We ran ωB97M-V//ωB97X-D3(BJ) on gaseous TaCl3(NH2) (name: amidotrichlorotantalum) (remark: spin-contaminated) and found that its Ta 5d character of the excess-electron orbital in the relaxed anion is 72 %, its Ta 6s character of the excess-electron orbital in the relaxed anion is 24 % and its root-mean-square radius of the excess electron's orbital at the optimized anion geometry is 1.6 Å.
We ran ωB97M-V//ωB97X-D3(BJ) on gaseous Ta(OH)4 (name: tetrahydroxotantalum) and found that its Ta 5d character of the excess-electron orbital in the relaxed anion is 60 %, its Ta 6s character of the excess-electron orbital in the relaxed anion is 36 % and its root-mean-square radius of the excess electron's orbital at the optimized anion geometry is 1.8 Å.